DFT results

1. reaction Rh(MeCp)(chd)* → Rh(cyclo[CH2CHCHCHCHCH])(MeCp)* + H* on Rh(111) precovered with 7.6 O per nm², 1.57 nm² cell, chd: 1,3-cyclohexadiene: rev-vdW-DF2 (remark: this method missed its lab check on clean surfaces' barriers; the layer has a lower arrangement that the search missed; the layer rearranges into a higher form than its reference, and a lower one may exist; the search may have missed a lower arrangement of the layer; it binds differently on the clean surface) ΔETS relative to the clean surface (gas-phase reference for both) 0.09 eV
2. β-Si3N4(0001) slab capped with 6.0 NH2/nm² and 6.0 NH/nm², etch step (*N)SiF3 + SF4(g) → *N(SF3) + SiF4(g) (SF4 breaking the last Si-N back bond; once the site has reacted with 2 HF; the site also has a dative bond), supercell cross-section 1.50 nm²: HSE06-D3(BJ)//r²SCAN+rVV10 with a ωB97M-V cluster correction (remark: not checked against measurements; other bonds change too; the reference surface relaxed to a lower form) net energy change from isolated reactants to isolated products 0.68 eV, adsorbed product complex energy with respect to the isolated reactants 0.35 eV
3. interstitial H near the interface of pseudomorphic Ge on Si(001), interface 1, 5.8 Å on the Ge side, 2 Ge coordination for charge +1, 1 Ge coordination for charge -1, EF = EV of Ge, μ referenced to H2 molecules: HSE06 hybrid DFT (remark: one site in one model; not checked against measurements) E_form(q = +1) 1.79 eV, E_form(q = -1) 1.78 eV
4. (110) facet of MgF2, reaction Mg(Me2amd)2* → Mg vacancy + Mg(Me2amd)2(g) (Me2amd = N,N'-dimethylacetamidinate) at a top Mg atom (originally bonded to 5 F), 1.58 nm^2 surface supercell: r²SCAN+rVV10 (remark: not checked against measurements; a state may be metastable; crowded by its periodic images) energy change on desorption of the etch product 4.14 eV